Within hybrid DFT (HSE06), olivine-type Mg2SiSe4 is found to have an electronic permittivity of 5.42, a lowest optical vibration at Γ of 43 cm⁻¹ and a highest vibration at Γ, with the longitudinal shift of 478 cm⁻¹.